First-principles data

According to PET-MAD, harmonic, on a structure that the potential relaxed and DFT didn't, BaGe2O4 [P21/c] has a lowest optical phonon at Γ (negative if imaginary) by a learned potential of 63 cm⁻¹, a highest phonon at Γ without the LO shift by a learned potential of 800 cm⁻¹, a lowest phonon among the waves that double the cell (negative if imaginary) by a learned potential of 39 cm⁻¹, a most imaginary phonon (negative, or 0 if there is none) by a learned potential of 0 cm⁻¹, a top of the phonon spectrum by a learned potential of 818 cm⁻¹ and a mean phonon frequency by a learned potential of 328 cm⁻¹. At the PET-MAD, harmonic, on a structure that the potential relaxed and DFT didn't level, Ca3RuCu2 [Cmcm] shows a lowest optical phonon at Γ (negative if imaginary) by a learned potential of 64 cm⁻¹, a highest phonon at Γ without the LO shift by a learned potential of 285 cm⁻¹, a lowest phonon among the waves that double the cell (negative if imaginary) by a learned potential of 37 cm⁻¹, a most imaginary phonon (negative, or 0 if there is none) by a learned potential of 0 cm⁻¹, a top of the phonon spectrum by a learned potential of 286 cm⁻¹ and a mean phonon frequency by a learned potential of 143 cm⁻¹. According to PET-MAD, harmonic, on a structure that the potential relaxed and DFT didn't, Cu3CdSbS5 [P-4] has a lowest optical phonon at Γ (negative if imaginary) by a learned potential of 16 cm⁻¹, a highest phonon at Γ without the LO shift by a learned potential of 330 cm⁻¹, a lowest phonon among the waves that double the cell (negative if imaginary) by a learned potential of 8 cm⁻¹, a most imaginary phonon (negative, or 0 if there is none) by a learned potential of 0 cm⁻¹, a top of the phonon spectrum by a learned potential of 333 cm⁻¹ and a mean phonon frequency by a learned potential of 182 cm⁻¹.